Simulation summary

formula; space group; functional; remark; formation energy [eV/atom]
In2Al3PAs4; Cm; TM; doubtful: it includes the strain energy of another functional's geometry; -0.32